First-principles data

crystal  symmetry  system  method  remark  E<sub>f</sub> [eV]
V2RhPt  Cmmm  neutral V-on-Rh antisite, 32-atom cell, from the pure elements  DFT-r2SCAN  -  1.24
Mg<sub>3</sub>Cd<sub>4</sub>ZnO<sub>8</sub>  Pmm2  point defect V<sub>O</sub><sup>0</sup> (next to 1 Cd and 5 Mg), relative to the pure elements, supercell of 32 atoms  DFT-r2SCAN  -  5.16
MgLaSn6  P4/mmm  neutral La vacancy, 32-atom cell, from the pure elements  r²SCAN-L  doubtful: it includes the strain energy of another functional's geometry  3.09
MgZrCo  Cmcm  neutral Co vacancy, 36-atom cell, from the pure elements  DFT-r2SCAN  doubtful: it includes the strain energy of another functional's geometry  0.95